Computed values

Within HSE06@PBE, Ga2TaNbO8 (No. 122) is found to have a theoretical VBM–CBM gap of 4.1 eV.
A Sn-on-Al substitution in wurtzite aluminum arsenide (1 out of 24) was studied in r²SCAN (remark: doubtful: it includes the strain energy of another functional's geometry), where its ΔE_sub equals 2.1 eV.
Within r²SCAN+rVV10, InGaS2 (No. 160) is found to have a hole effective mass (harmonic mean over directions) of 0.345 m_e.
Within MACE-MPA-0 (machine-learned potential), the (010) surface of InGaAlAs3 (Imm2) (10.4 Å film) is found to have a surface energy per unit area of 0.5 J/m².
The (010) surface of Y2HfSiO7 (Cm) (4.6 Å film) was studied in GGA-PBEsol, where its ionization potential equals 4.8 eV.
Within GGA-PBEsol, a (11-20) slab of dimolybdenum nitride (No. 166) (thickness t = 5.8 Å) is found to have a surface energy per unit area of 3.0 J/m².
A neutral N vacancy (next to 3 Si and 1 Zn) in ZnSiN2 (R3m) (under -1.2% of biaxial strain in the (0001) plane (on the ordered crystal's own axes), 28-atom cell, from the pure elements) was studied in SevenNet-0 (machine-learned potential), where its defect formation enthalpy ΔHf equals 4.2 eV.
Within GGA-PBEsol, a neutral Co-on-Al antisite (10-fold site) in EuCoPdAl9 (No. 187) (24-atom cell, μi = μi(pure element)) is found to have a defect formation enthalpy ΔHf of 0.1 eV.